{"compound": "ZnBi2Se4", "space_group": "R-3m", "method": "PBE+D3(BJ)", "formation energy [eV/atom]": -0.40}
{"compound": "Zr2TiNbN4", "space_group": "C2/m", "method": "DFT (PBE)", "V/N [Å3/atom]": 11.1}